Q: What does r2SCAN+rVV10 give for a (11-20)-oriented rhombohedral HfTiNi2 surface (R-3m) (8.3 Å thick film)?
A: The work function is 4.0 eV.

Task: estimate the HSE06 result for In substituting for W in WO2 (Fm-3m) (1 in 8).
Answer: substitution energy -2.7 eV